Simulation summary

Task: estimate the DFT (PBEsol) result for Ag5V2 (space group I4/mmm) (cell parameters taken from Ti2Ag5).
Answer: DOS near EF (about ±0.2 eV) 0.905 states/eV per atom

Q: What does HISS give for Hf3Pt (space group Pm-3n)?
A: The calculated Eg is 0.00 eV.

Task: estimate the DFT (r2SCAN) result for F4HLi5 (space group C2/m) (remark: doubtful).
Answer: direction-averaged hole mass mh (harmonic mean) 2.554 m_e

Q: What does DFT (LDA) give for W2Fe3Si (space group P63/mmc) (spins up-up-down)?
A: The magnetic moment is 0.08 μB/atom.

Task: estimate the PBE0@PBE result for Mg2GeSiO6 (space group Cc) (+2.4% uniaxial strain along [001]).
Answer: calculated lowest direct bandgap 6.183 eV

Q: What does MACE-MPA-0 (machine-learned potential) give for FeRhZr2 (space group Fm-3m)?
A: The E_form is -0.45 eV per atom.

Q: What does PET-OMAD-S (machine-learned potential) give for palladium monogermanide (space group P63/mmc)?
A: The E_form is -0.41 eV per atom.

Task: estimate the DFT (PBEsol) result for MnIrPt6 (space group I4/mmm) (+2.4% biaxial strain in the (001) plane).
Answer: volume per atom 15.0 Å³ per atom

Q: What does DFT (r2SCAN) give for Te (space group P3121) (-1.2% uniaxial strain along [0001])?
A: The strain energy Es is 0.591 meV per atom and the axial stress under uniaxial loading (tensile positive) is -0.441 GPa.

Task: estimate the hybrid DFT (HSE06) result for AlGa2In3N3Sb3 (space group P31m).
Answer: calculated Eg 0.00 eV

Q: What does r²SCAN+D4 give for As4S3 (space group R-3m) (remark: doubtful: it includes the strain energy of another functional's geometry)?
A: The E_form is -0.08 eV per atom.

Task: estimate the MACE-MPA-0 (machine-learned potential) result for Bi5La6Sb (space group C2/m) (-1.5% uniaxial strain parallel to [100]).
Answer: volume per atom 36.6 Å³ per atom